Computed values

When Sc2GaAlO6 in #146 (sheared by +1.5% between the [0001] and [1-100] axes) is calculated with DFT-PBEsol (remark: doubtful), the orientationally averaged effective hole mass (harmonic average) is 1.546 m0.